Simulation summary

Within r²SCAN, H at an interstitial site next to a substitutional Y impurity at the Hf site (Hᵢ–Y_Hf) in zircon-type HfO₄Si (charge 0, C1 symmetry, local vibrational mode: the 4th highest of 4, a bend or wag of H across its bond to O, in a phonon gap) (remark: its lab check passed, but had no case like this) is found to have a harm. freq. of 798 cm-1 and a harmonic frequency ω with an O atom 0.99 Å away from the defect's H labeled as ¹⁸O instead of ¹⁶O of 784 cm-1. gaseous Ga(CH2SiMe3)Cl2⁺ (doublet, cation of: dichloro(trimethylsilylmethyl)gallium) was studied in ωB97X-D3(BJ), where its Hirshfeld atomic charge of Ga equals 0.53 e, its Hirshfeld charge on the trimethylsilylmethyl ligand equals 0.67 e, its Hirshfeld charge q(Cl) per atom equals -0.10 e, its Ga Hirshfeld spin population equals 0.10, its Hirshfeld spin population on the trimethylsilylmethyl ligand equals 0.78 and its Hirshfeld spin population on each Cl atom equals 0.06. Within ωB97M-V//ωB97X-D3(BJ), dissociative ionization of gaseous GeF(NH₂)₃ by electron impact to give GeF(NH₂)₂ + NH₂⁺ + 2 e⁻ (remark: not checked against measurements) is found to have a thermochemical reaction threshold ΔE(0 K) of 14.90 eV. face-centered cubic Li (structure optimized with r2SCAN) was studied in HSE, where its vF (Fermi-surface average) equals 10.1 ×10⁵ m/s. Within HSE, carbon interstitial embedded in the layer of an unsupported 2H-MoTe₂ monolayer (remark: not checked against measurements) is found to have a formation energy when neutral (from graphite) of 2.77 eV. Within r²SCAN, polar orthorhombic (Pca21) HfO2 with Y on 6.25% of the cation sites and compensating vacancies on 1.56% of the O sites ((001) film at +1% biaxial strain, one quasi-random Hf30Y2O63 cell, single domain, axis 1 the long one and 3 along the polarization as counted from fluorite) (remark: not checked against measurements) is found to have a clamped-film piezoelectric coefficient d33,f along the film normal of -4.11 pm/V. The reaction O-H* + Hf(MeCp)2Me(OMe) → O-Hf(MeCp)2Me* + MeOH (Hf(MeCp)2Me(OMe) = methoxo(methyl)bis(methylcyclopentadienyl)hafnium) at a full inhibitor layer of bis(dimethylamino)dimethylsilane (bound by SiMe2(NMe2)2 + H* → SiC4H12N* + C2H7N; 1.7 per nm²) on OH-terminated amorphous HfO₂ (6.7 OH nm⁻²) (1.19 nm² of surface per supercell) was studied in rev-vdW-DF2//r²SCAN+rVV10 (remark: not checked against measurements; a surface atom is drawn up, over an unknown barrier; from a constrained structure, not a true saddle; one patch of a glass that a learned potential made), where its saddle-point energy relative to the isolated reactants equals 1.37 eV, its barrier height measured from the adsorbed state equals 1.94 eV and its ETS(inhibited) − ETS(uninhibited), each at its best site equals 1.86 eV. An O atom (bonded to 2 In and 1 Zn; 2.39 Å from the defect) at interstitial H (charge +1; as a hydroxyl; nearest metals Ga at 2.3 Å, Zn at 2.6 Å, In at 2.6 Å, Zn at 3.1 Å and Zn at 3.4 Å) in amorphous InGaZnO₄ with a low mass density of 5.24 g cm⁻³ was studied in LAK on r²SCAN geometries (remark: such values missed their lab check; a learned potential made the glass), where its ¹⁷O NMR quadrupolar coupling parameter C_Q equals 1.97 MHz. gaseous Ru(allyl)(CO)2 (name: (allyl)dicarbonylruthenium) was studied in PBE0-D3(BJ)//ωB97X-D3(BJ) (remark: not checked against measurements), where its vertical ionization potential equals 8.44 eV, its adiabatic ionization energy equals 7.31 eV, its EA (vertical) equals 1.45 eV, its adiabatic EA equals 1.67 eV and its VDE (anion) equals 1.81 eV. the gas-phase reaction BCl2(OEt) → BHCl2 + MeCHO was studied in r²SCAN-D4//PBE0-D3(BJ) (remark: not checked against measurements), where its ΔH‡_298K for a single step equals 225.9 kJ/mol. AlHI* → AlH* + I* on Al/Co-terminated CoAl(110) was studied in r²SCAN+rVV10//rev-vdW-DF2 (remark: the same calculation in rev-vdW-DF2 missed its lab check; the slab's lower magnetic state isn't used), where its intrinsic activation energy of the surface step, from the adsorbed reactant equals 0.62 eV. Within r²SCAN+rVV10, gaseous GaH3 is found to have a dimer formation energy from two monomers per dimer, negative if bound of -1.36 eV. Within r²SCAN+rVV10, SiMe3(NHSiMe3) adsorbed on bare MgO(100) (coverage 0.71 per nm², intact) is found to have a closest-contact distance between adsorbate H and surface Mg atoms not bonded to each other of 2.55 Å. Within HSE06 + a hydrogenic model with r²SCAN's band mass, Li at an interstitial site (Liᵢ) in 4H-CSi (P6₃mc) (remark: a lower state may be missing; the host's gap may be too narrow; this method missed its lab check) is found to have a (0/+) level relative to the valence band maximum of 3.09 eV and a (0/+) level's depth below the conduction band minimum of 0.05 eV. Within r²SCAN+rVV10, monoclinic (P21/c) ZrO2 with La on 6.25% of the cation sites and Ta on 6.25% of the cation sites (clamped to the polar phase's (001) plane at 0% biaxial strain, in its own lowest orientation, one quasi-random Zr28La2Ta2O64 cell) is found to have a mean Bader charge on La atoms of 2.14 e, a mean Bader charge on Zr atoms of 2.68 e, a mean Bader charge on Ta atoms of 3.03 e and a mean Bader charge on O atoms of -1.33 e. Co(C₂H₄)Cl/Co(0001) was studied in optB88-vdW//rev-vdW-DF2 (remark: the same calculation in rev-vdW-DF2 missed its lab check), where its formation energy (reference phases: Co(s), CH₄(g), HCl(g), H₂(g)) equals 0.58 eV. Within rev-vdW-DF2, SiMe3(NEt2) adsorbed on bare θ-TaN(0001), ending in Ta (associative (non-dissociative) adsorption at 1.12 nm⁻²) (remark: the same calculation in r2SCAN+rVV10 missed its lab check; the surface is metastable, as it has a lower form; at best metastable, as a reacted form is lower in r2SCAN+rVV10) is found to have an E_slab+ads − E_slab − E_ads,free of -0.83 eV. Within r²SCAN+rVV10, an inhibitor layer of ethanethiol (bound by EtSH → C2H5S* + ½ H2) on clean (0001) facet of Ru (1.57 nm² slab cell, inhibitor loading 0.6 molecules/nm²) is found to have a fraction of surface area covered by the molecules' vdW spheres of 0.12, a largest opening diameter of 10.4 Å and a mean vertical distance from the surface to the molecules' topmost atoms of 4.9 Å. Within LDA, the perovskite polymorph of LaLuO₃ (biaxially strained (001) film, ε = 0%, Pnma structure, apc ≤ bpc, single domain, clamped (constant strain), T = 0 K) (remark: not checked against measurements) is found to have a large-signal out-of-plane permittivity over ±1 MV/cm of 27.2, a change in out-of-plane polarization from 0 to 1 MV/cm of 2.32 μC/cm² and an electrostatic energy density stored at 1 MV/cm along the film normal of 1.17 J/cm³. Within HSE06 on r²SCAN geometries, a Ga atom (neighbours O at 1.83, 1.84 and 1.91 Å; H at 1.73 Å; nearest metal Zn at 2.76 Å; 1.73 Å from the defect) at an O vacancy holding one H (charge 0; as H on metal; the missing O was bonded to 2 Ga and 1 Zn; nearest metals Ga at 1.8 Å, Ga at 2.0 Å, Zn at 2.4 Å, Ga at 3.6 Å and Ga at 3.7 Å) in amorphous gallium zinc oxide with an atomic Ga:Zn ratio of 1:1 (remark: not checked against measurements; a learned potential made the glass; this method's Ga and In couplings were 30 to 70% too small in two measured radicals; the isotropic part lacks core polarization; this form is never the stable one in HSE06) is found to have a Fermi contact term of the ⁶⁹Ga nucleus of 161 MHz, a smallest-magnitude ⁶⁹Ga A-tensor principal value of 136 MHz, a ⁶⁹Ga HFC tensor principal value of intermediate magnitude of 138 MHz and a principal ⁶⁹Ga HFCC (largest in magnitude) of 211 MHz. Within rev-vdW-DF2, the band of the bend of OH bonded to two Al (the 3rd highest in wavenumber of 3 such; one mode per cell) at the reacting site before the step O-H* + MoCl5 → O-MoCl4* + HCl on hydroxylated α-Al2O3(0001), with 15.3 bridging OH per nm² (1.4 nm² cell) (remark: not checked against measurements; less sure, as it couples to atoms that were held) is found to have an out-of-plane IR intensity per cell of 4.1 km/mol. An N atom (in C6H18N3Zr; bonded to 2 C and Zr) of the adsorbed product of the step O-H* + Zr(NMe2)4 → O-Zr(NMe2)3* + HNMe2 on hydroxylated wurtzite ZnO(0001) surface with 5.6 OH per nm² in bridge sites (coverage = 0.92/nm2) was studied in PBEsol ΔSCF on r²SCAN+rVV10 geometries (remark: its lab check passed, but had no case like this; the slab has an unscreened polarization field; the slab's own field lowers the top's lines by roughly 0.2 eV against the substrate's; the product may have lower forms), where its N 1s XPS binding energy referred to the vacuum level of the surface before adsorption and calibrated to a single measured peak equals 401.25 eV. Cleavage through a sheet of Zn on Si sites in the (111) plane of Si (Fd-3m) (1.95 Zn per nm² or 1 per 4 primitive cells of the plane, neutral cell, cut between atomic planes 2.36 Å apart, with Zn in the crystal before cleaving) was studied in r²SCAN, where its QTAIM atomic charge q(Zn) equals 0.06 e, its minimum Zn-Si distance equals 2.336 Å and its elongation along the sheet normal equals 0.08 Å. Si nitride Si-N scission by HF (Si(NH₂)₂(OH)-N(SiH₃)₂ cluster, aqueous phase) (3 extra explicit H2O, [etchant] = 1 M, associative pathway) was studied in ωB97M-V/C-PCM//B3LYP-D4 (remark: this method missed its lab check; probably overstates the barrier, as another protonated group would leave first; another path, with a much lower barrier, may be taken instead; ωB97M-V's Si-N barriers are far below those from measured etch rates), where its activation free energy at 25 °C (largest rise from the reactants or any earlier minimum) equals 74.7 kJ/mol and its log10 of the Eyring rate constant per bond (s⁻¹) at 25 °C and 1 M etchant equals -0.3.